First-principles data

(110)-oriented Co1 Rh4 surface (space group I4/m), 4.2 Å thick; HSE; density of states within about 0.2 eV of the Fermi level 0.482 states/eV per atom; spin polarisation near the Fermi level -48.31 %; largest spin moment on one atom 2.454 μB
N5 Ti4 (space group I4/m); BEEF-vdW; density of states within about 0.2 eV of the Fermi level 0.246 states/eV per atom
(010)-oriented Bi1 In1 Mg1 surface (space group Pnma), 10.0 Å thick; GGA-PBEsol; density of states within about 0.2 eV of the Fermi level 0.374 states/eV per atom
CaLa2Ir, (11-20) film, about 8 Å thick (on the ordered crystal's own axes), with Ba for the outermost Ca; HISS; density of states within about 0.2 eV of the Fermi level 1.006 states/eV per atom
In1 Ni2 Np2 (space group P4/mbm); LDA (VWN) (remark: not the ground state); density of states within about 0.2 eV of the Fermi level 3.276 states/eV per atom; spin polarisation near the Fermi level 77.61 %; largest spin moment on one atom 3.182 μB
Sc4NiCu2Ga (space group R-3m), (11-20) surface, 6.8 Å film; r²SCAN+rVV10; density of states within about 0.2 eV of the Fermi level 0.770 states/eV per atom
TiZn3, (0001) film, about 8 Å thick; HISS; density of states within about 0.2 eV of the Fermi level 0.318 states/eV per atom
(110)-oriented Hf2 In1 Mn1 surface (space group P4/mmm), 4.4 Å thick; v2-sregTM; density of states within about 0.2 eV of the Fermi level 0.804 states/eV per atom
(11-20)-oriented Al5 Ga1 surface (space group P-6m2), 8.5 Å thick; GGA-PBEsol (remark: doubtful); density of states within about 0.2 eV of the Fermi level 0.363 states/eV per atom
(10-10)-oriented In3 Rh1 Sc3 Sn2 surface (space group P-62m), 6.3 Å thick; r²SCAN+SOC; density of states within about 0.2 eV of the Fermi level 0.707 states/eV per atom
Ga1 Y3 Zn2 (space group P-3m1); GGA-PBEsol; density of states within about 0.2 eV of the Fermi level 0.916 states/eV per atom; shear modulus (Hill average) 39.61 GPa; Young's modulus (Hill average) 99.89 GPa; elastic constant C11 133.6 GPa; elastic constant C12 43.40 GPa; elastic constant C13 32.49 GPa
(100)-oriented As2 Ca1 Y2 surface (space group P4/mbm), 3.9 Å thick; optB88-vdW; density of states within about 0.2 eV of the Fermi level 1.466 states/eV per atom
(11-20)-oriented Hf1 N2 Ti1 surface (space group P6_3/mmc), 4.6 Å thick; HSE12; density of states within about 0.2 eV of the Fermi level 0.281 states/eV per atom
U2Ir2Sn (space group P4/mbm), (100) surface, 3.8 Å film; DFT-LDA; density of states within about 0.2 eV of the Fermi level 2.279 states/eV per atom; spin polarisation near the Fermi level 51.95 %; largest spin moment on one atom 1.407 μB
(110)-oriented Co1 Fe1 Ta1 Ti1 surface (space group F-43m), 8.4 Å thick; r²SCAN+rVV10 (remark: doubtful); density of states within about 0.2 eV of the Fermi level 0.733 states/eV per atom; spin polarisation near the Fermi level 14.39 %; largest spin moment on one atom 1.570 μB
(001)-oriented Cu1 Pt2 surface (space group I4/mmm), 16.7 Å thick; HSE; density of states within about 0.2 eV of the Fermi level 0.756 states/eV per atom